PET-OMat-S (machine-learned potential) gives CoRu$_{3}$Zr$_{2}$Si$_{2}$Ge (Amm2) a Hill shear modulus of 75.59 GPa, a Hill-averaged Young's modulus of 200.0 GPa, a Poisson's ratio from the Hill-averaged bulk and shear moduli of 0.323, a polycrystalline P-wave velocity of 5.942 km/s, a v$_{t}$ (polycrystal) of 3.041 km/s and an elastic-constant Debye temperature T$_{D}$ of 409.4 K.
PET-OMat-S (machine-learned potential) predicts that ordered IrGa$_{0.2}$Al$_{0.8}$ (P4/mmm) (at the lattice parameters of Co$_{5}$GaAl$_{4}$) has a Hill shear modulus of 193.3 GPa, a Hill-averaged Young's modulus of 511.2 GPa, a C11 of 671.9 GPa, a C12 of 382.8 GPa, a C13 of 382.7 GPa and a C33 of 676.3 GPa.
EAM (force field) gives Al$_{3}$CuPt$_{4}$ (P2/m) (remark: doubtful: it relaxed to a cell whose proportions differ from the given one's by over 8%) a Hill shear modulus of 51.22 GPa, a Hill-averaged Young's modulus of 140.7 GPa, a Poisson's ratio from the Hill-averaged bulk and shear moduli of 0.373, a polycrystalline P-wave velocity of 4.383 km/s, a v$_{t}$ (polycrystal) of 1.973 km/s and an elastic-constant Debye temperature T$_{D}$ of 271.1 K.
MACE-MPA-0 (machine-learned potential) gives TaLaCa$_{2}$O$_{6}$ (P2$_{1}$/c) a Hill shear modulus of 56.03 GPa, a Hill-averaged Young's modulus of 146.5 GPa, a Poisson's ratio from the Hill-averaged bulk and shear moduli of 0.307, a polycrystalline P-wave velocity of 5.913 km/s, a v$_{t}$ (polycrystal) of 3.121 km/s and an elastic-constant Debye temperature T$_{D}$ of 427.8 K.
SevenNet-l3i5 (machine-learned potential) gives LuVAsO (Pmma) a Hill shear modulus of 32.60 GPa, a Hill-averaged Young's modulus of 88.65 GPa, a Poisson's ratio from the Hill-averaged bulk and shear moduli of 0.360, a polycrystalline P-wave velocity of 4.475 km/s, a v$_{t}$ (polycrystal) of 2.095 km/s and an elastic-constant Debye temperature T$_{D}$ of 269.4 K.
SevenNet-0 (machine-learned potential) gives Mg2ZrVN4 (P2/m) a Hill shear modulus of 78.21 GPa, a Hill-averaged Young's modulus of 208.1 GPa, a Poisson's ratio from the Hill-averaged bulk and shear moduli of 0.330, a polycrystalline P-wave velocity of 8.026 km/s, a v$_{t}$ (polycrystal) of 4.039 km/s and an elastic-constant Debye temperature T$_{D}$ of 612.2 K.
SevenNet-l3i5 (machine-learned potential) predicts that InHgSbSe (R3m) (at the lattice parameters of CdInSbSe) has a Hill shear modulus of 12.77 GPa, a Hill-averaged Young's modulus of 34.73 GPa, a C11 of 59.85 GPa, a C12 of 33.71 GPa, a C13 of 29.25 GPa and a C33 of 67.43 GPa.
PET-OMat-S (machine-learned potential) gives RuNiSrGe$_{2}$ (I$\bar{4}$m2) a Hill shear modulus of 46.15 GPa, a Hill-averaged Young's modulus of 115.2 GPa, a C11 of 153.8 GPa, a C12 of 58.33 GPa, a C13 of 55.12 GPa and a C33 of 80.65 GPa.